DFT results

tetragonal Ga$_{2}$AlAs$_{3}$ [I$\bar{4}$m2, #119], neutral Cu interstitial, +1% biaxial (001) strain, 30-atom supercell, elemental reference states
functional: DFT-PBEsol
remark: doubtful: it includes the strain energy of another functional's geometry
formation enthalpy: 1.54 eV

monoclinic ordered TiGe$_{0.5}$Si$_{1.5}$ [C2, #5], neutral Si on the Ti site (next to 3 Ge and 7 Si), 36-atom supercell, referenced to the pure elements
functional: DFT-PBEsol
formation enthalpy: 4.17 eV

ScBiSSeTe, neutral Se vacancy defect (next to 2 Bi and 1 Sc) in a sheet, 20-atom supercell, referenced to the pure elements
functional: DFT (LDA)
formation enthalpy: 1.84 eV

cubic GaSb, neutral Ga on the Sb site, Sb-rich environment, 32 atoms per supercell
functional: PBEsol+D3(BJ)
remark: doubtful: it includes the strain energy of another functional's geometry
formation enthalpy: 1.10 eV

SrTiO2Se [P4mm], neutral O vacancy, 30-atom cell, from the pure elements
functional: SevenNet-0 (machine-learned potential)
formation enthalpy: 3.72 eV

rhombohedral C$_{4}$Si [R$\bar{3}$m, #166], neutral C on the Si site, C-rich environment, 70 atoms per supercell
functional: DFT (r2SCAN)
formation enthalpy: 1.81 eV

trigonal Na$_{3}$ClI$_{2}$ [P$\bar{3}$m1, #164], neutral Na interstitial, 24-atom supercell, referenced to the pure elements
functional: SevenNet-l3i5 (machine-learned potential)
formation enthalpy: -0.21 eV

orthorhombic RuNi$_{2}$Si$_{6}$ [Immm, #71], neutral Ru interstitial, 36-atom supercell, referenced to the pure elements
functional: PET-OMat-S (machine-learned potential)
formation enthalpy: -0.83 eV

half-Heusler MgPtSb [F-43m], neutral Pt vacancy, 24-atom cell, from the pure elements
functional: vdW-DF
remark: doubtful: it includes the strain energy of another functional's geometry
formation enthalpy: 1.57 eV

tetragonal ordered Ge$_{0.75}$Si$_{0.25}$ [P$\bar{4}$m2, #115], neutral Ge vacancy defect (next to 2 Ge and 2 Si), Ge-rich environment, 32 atoms per supercell
functional: revPBE
remark: doubtful: it includes the strain energy of another functional's geometry
formation enthalpy: 3.01 eV

Bi2Pd [I4/mmm], neutral Bi-on-Pd antisite, 27-atom cell, Pd-rich
functional: PET-OMat-S (machine-learned potential)
remark: doubtful: it includes the strain energy of another functional's geometry
formation enthalpy: 2.93 eV

HP3-SiS$_{2}$, neutral Si interstitial, Si-rich environment, 30 atoms per supercell
functional: DFT-PBE
formation enthalpy: 3.06 eV

orthorhombic Al$_{3}$As$_{2}$Sb [Imm2, #44], neutral As on the Al site (next to 2 As and 2 Sb), 30-atom supercell, referenced to the pure elements
functional: DFT-PBEsol
formation enthalpy: 1.74 eV

monoclinic SnSi$_{5}$C$_{6}$ [Cm, #8], neutral C vacancy defect (site 1 of 6), 36-atom supercell, referenced to the pure elements
functional: DFT (r2SCAN)
formation enthalpy: 2.00 eV

Sn2SSe [Pmn21], neutral Se vacancy, 32-atom cell, from the pure elements
functional: SevenNet-0 (machine-learned potential)
remark: doubtful: it includes the strain energy of another functional's geometry
formation enthalpy: 1.79 eV

trigonal Sn$_{5}$SiGe$_{6}$ [P3m1, #156], neutral Ge vacancy defect (site 4 of 6), 36-atom supercell, referenced to the pure elements
functional: DFT-PBEsol
formation enthalpy: 1.09 eV